DFT results

| crystal | space group | method | result |
|---|---|---|---|
| orthorhombic Al16Pt9Y2 | Immm | r²SCAN | N(EF) 0.23 per eV per atom |
| ZrCoNi2 | P4/mmm | r²SCAN | smallest nickel–nickel separation d_min 2.60 Å; closest Zr–Co contact distance 2.60 Å |
| rhombohedral Al3PtPd3Si | R3 | r²SCAN | absorptive part ε2 of the interband dielectric function averaged from 800 to 2500 nm 15 |
| NbPd9Bi2 | P4/mmm | r²SCAN | N(EF) 0.56 per eV per atom |
| Cu2HgMnSe4 | I-42m | r²SCAN | copper electric field gradient (Vzz) -0.41 ×10²¹ V/m²; EFG asymmetry parameter η at the Cu site 0.00; absolute value of the nuclear quadrupole coupling constant of copper 2.20 MHz; max. NQR freq. (Cu) 1.10 MHz; manganese electric field gradient (Vzz) -2.02 ×10²¹ V/m²; EFG asymmetry parameter η at the Mn site 0.00 |
| orthorhombic NiCuS2 | Pmn21 | HSE | calculated band gap 0.00 eV |
| monoclinic In3Ti2Sc4N3 | C2/c | r²SCAN | volume per atom 16.1 Å³ per atom |
| tetragonal Rh5TiP | P4/mmm | r²SCAN | absorption cross section per particle volume (C_abs/V) for a small sphere immersed in water, 400 to 700 nm 7.7 μm²/μm³; absorption cross section per particle volume (C_abs/V) for a small sphere immersed in water, 700 to 1350 nm 4.4 μm²/μm³ |
| rhombohedral VSc3Na4O8 | R-3m | r²SCAN+U | enthalpy of formation -2.97 eV per atom |
| Al4TiO8 | C2/m | r²SCAN | valence-band hole effective mass at an angle of 9° to the reciprocal axis c* 4.6 m₀; effective mass of holes in the b direction 4.7 m₀; effective mass of holes at 9° to the a-axis 13 m₀ |
| K2CdGe2O6 | C2221 | r²SCAN + spin-orbit coupling | spin-splitting energy ΔE (VB) 0.00 meV; spin-orbit-induced spin splitting in the conduction band 0.00 meV |
| monoclinic C8H10FNO4 | C2 | r²SCAN+rVV10 shifted to the HSE06 gap | direct absorption edge (α = 1 μm⁻¹) 6.28 eV; calculated energy difference ΔE (absorption onset minus band gap) 0.12 eV; direct absorption edge (α = 10 μm⁻¹) 6.39 eV; α at 589 nm (direct transitions only) 0.00 per μm; ideal solar cell efficiency for a 0.5 μm thick absorber with direct absorption only 0.0 % |
| monoclinic ZrCrSe4 | P2/m | HSE | calculated band gap 0.00 eV |
| orthorhombic Ga2Zr5Si2 | Cmce | r²SCAN | gallium electric field gradient (Vzz) 7.30 ×10²¹ V/m²; EFG asymmetry parameter η at the Ga site 0.15; absolute value of the nuclear quadrupole coupling constant of gallium 30.2 MHz; max. NQR freq. (Ga) 15.1 MHz; silicon electric field gradient (Vzz) 1.98 ×10²¹ V/m²; EFG asymmetry parameter η at the Si site 0.12 |
| Pb3Br5Cl | C2/m | r²SCAN+rVV10 | closest Pb–Cl contact distance 2.86 Å; closest Pb–Br contact distance 2.98 Å |
| tetragonal Ca2Rb3I2Cl5 | I4/mmm | r²SCAN+rVV10 | distance to the convex hull 7 meV/atom; cohesive energy 3.74 eV per atom; calculated density 3.11 g/cm^3; heat of formation with spin-orbit effects included -2.374 eV per atom |
| rhombohedral Sc3Li3GeS8 | R-3m | r²SCAN shifted to the HSE06 gap | calculated energy difference ΔE (absorption onset minus band gap) 0.05 eV; direct absorption edge (α = 10 μm⁻¹) 2.96 eV; α at 589 nm (direct transitions only) 1.4 per μm; ideal solar cell efficiency for a 0.5 μm thick absorber with direct absorption only 25.0 % |
| tetragonal Sc2Ba2Sb2S | I4/mmm | r²SCAN+rVV10 | barium 5d density of states at the Fermi energy per eV per barium atom 1.31; scandium 3d density of states at the Fermi energy per eV per scandium atom 1.55; antimony 5s density of states at the Fermi energy per eV per antimony atom 0.011; antimony 5p density of states at the Fermi energy per eV per antimony atom 0.10; sulfur 3p density of states at the Fermi energy per eV per sulfur atom 0.061 |
| rhombohedral Ga2Co2Cr3 | R3m | r²SCAN | enthalpy of formation -0.04 eV per atom |
| CaZr2Pd9 | P4/mmm | r²SCAN | CIELAB lightness L* 83; CIE 1976 a* coordinate -4; CIELAB b* 1; CIELAB chroma C* 4 |
| monoclinic GaZn11Mg | C2/m | r²SCAN | absolute value of the nuclear quadrupole coupling constant of gallium 6.28 MHz; max. NQR freq. (Ga) 3.31 MHz |
| rhombohedral Au6BaGe | R-3m | r²SCAN | DOS at the Fermi level (SOC included) 0.36 per eV per atom |
| orthorhombic RbHPo | Amm2 | r²SCAN+rVV10 | volume per atom 32.9 Å³ per atom |
| tetragonal NpY2O6 | P42/mnm | r²SCAN | enthalpy of formation -3.55 eV per atom |